Computed values

## Cu14MnGe [#123]
DFT-PBEsol results
remark: without LO-TO splitting
ω_max(Γ): 265 1/cm

## La2W [I4/mmm]
PET-MAD-S 1.6 (machine-learned potential) results
remark: without LO-TO splitting
ω_max(Γ): 182 1/cm

## AlCoSc2 [#123]
DFT-PBEsol results
remark: without LO-TO splitting
ω_max(Γ): 286 1/cm

## SnZnO3 [#155]
rigid-ion Morse (force field) results
remark: without LO-TO splitting
ω_max(Γ): 771 1/cm

## Co2Ni3Si10 [Immm]
MACE-MPA-0 (machine-learned potential) results
remark: without LO-TO splitting
ω_max(Γ): 360 1/cm

## Al2BAs3 [#44], +1.5% shear strain between [001] and [100]
DFT-PBEsol results
remark: without LO-TO splitting
ω_max(Γ): 598 1/cm

## BiY [#221]
DFT-PBEsol results
remark: without LO-TO splitting
ω_max(Γ): 98 1/cm

## C2N2Se4 [#14]
PET-MAD-S 1.6+D3(BJ) (machine-learned potential) results
remark: without LO-TO splitting
ω_max(Γ): 2142 1/cm

## ScNi6Zn [P-6m2]
SevenNet-l3i5 (machine-learned potential) results
remark: without LO-TO splitting
ω_max(Γ): 269 1/cm

## Al4InRhSc [#123]
PET-OMat-S (machine-learned potential) results
remark: without LO-TO splitting
ω_max(Γ): 339 1/cm

## C6H15N3O7 [#4], at 1.5 GPa
r²SCAN+D3(BJ) results
remark: without LO-TO splitting
ω_max(Γ): 3449 1/cm

## Ni3RuV3Si5 [#160]
MACE-MPA-0 (machine-learned potential) results
remark: without LO-TO splitting
ω_max(Γ): 312 1/cm